Computed values

| Formula | Case | Method | Remark | ⁶⁷Zn quadrupole coupling constant (C_Q) [MHz] |
|---|---|---|---|---|
| amorphous InGaZnO4 generated with a cooling rate of 3 K/ps | Zn atom (bonded to 4 O; 3.43 Å from the defect) at an O vacancy holding two H (charge +2; as one H on metal and a hydroxyl; the missing O was bonded to 2 In and 1 Zn; nearest metals In at 2.1 Å, Zn at 2.1 Å, In at 2.2 Å, Ga at 2.9 Å and Zn at 3.4 Å) | LAK on r2SCAN geometries | such values missed their lab check; a learned potential made the glass | -22.2 |